According to DFT-LDA, C2BiO3 (C2/m, monoclinic) has a directional harmonic mean hole mass ⟨1/m_h*⟩⁻¹ of 0.607 m_0.
At the r2SCAN meta-GGA level, Al2SnTe (I-42d, tetragonal) (remark: doubtful) shows an effective mass of electrons of 0.33 m_0.
According to DFT-LDA, PtS (P42/mmc) (-0.75% biaxial strain in the (001) plane) has a lowest zone-centre optic mode frequency (negative when imaginary) of 103.2 cm⁻¹.
According to PET-OMat-S+D3(BJ) (machine-learned potential), HfPt2S2Se4 (Cm, monoclinic) has a formation energy from the elements of -0.73 eV/atom.
According to r2SCAN meta-GGA, Sn6S5 (C2/m, monoclinic) (uniaxial strain ∥ [001]: +1.6%) has an average volume per atom of 25.2 Å3/atom.
According to DFT (PBEsol), SrScAgTe3 (Cmcm, orthorhombic) has an average volume per atom of 27.9 Å3/atom.
At the DFT (PBEsol) level, LiIn2GaI4 (P2/m, monoclinic) shows an effective mass of electrons of 0.23 m_0.
At the rev-vdW-DF2 level, Mg2HfZrN4 (P2/m, monoclinic) shows a directional harmonic mean hole mass ⟨1/m_h*⟩⁻¹ of 0.496 m_0.
At the DFT (PBEsol) level, Sc2In2As3F3 (C2) shows a formation energy from the elements of -1.66 eV/atom.
At the WC level, CsCuBr3 (I4/mmm, tetragonal) (remark: doubtful: it includes the strain energy of another functional's geometry) shows a formation energy from the elements of -1.06 eV/atom.
According to DFT (PBEsol), Al4CO4 (Cmc21, orthorhombic) (biaxially strained by +2% in the (001) plane, cell otherwise fixed) has an effective mass of electrons of 0.37 m_0.
At the r2SCAN+rVV10 level, NbHfPt2Se8 (C2/m) shows a density ρ of 7.869 g/cc, an avg. NN distance r_NN of 2.566 angstrom, a lattice constant a of 24.31 angstrom, a unit cell dimension b of 3.659 angstrom, a c lattice constant of 6.356 angstrom and a β (conventional cell) of 105.1 degrees.
According to r2SCAN meta-GGA, FePt2Ni (P4/mmm) (+0.75% biaxial strain in the (001) plane) has an average volume per atom of 13.6 Å3/atom.
At the r2SCAN meta-GGA level, Cd2Hg5S4Se3 (R3m, rhombohedral) shows a density ρ of 6.889 g/cc, an avg. NN distance r_NN of 2.593 angstrom, a lattice constant a of 4.264 angstrom, a c lattice constant of 73.14 angstrom and an average nearest-neighbor distance at the 4-coordinate Hg site of 2.610 angstrom.
According to DFT (PBEsol), NaCl-type LuBi (uniaxial strain ∥ [001]: -0.5%) has a density of states N(E) averaged over approximately E_F ± 0.2 eV of 0.153 states/eV per atom, an average band velocity magnitude at E_F of 7.673 10⁵ m/s, a strain energy per atom of 0.401 meV/atom and an applied uniaxial stress (σ > 0 for tension) of -0.768 GPa.
At the PBEsol+SOC level, Ti2TaNbRu2Al10 (I4/mmm, tetragonal) shows a density of states N(E) averaged over approximately E_F ± 0.4 eV of 0.649 states/eV per atom.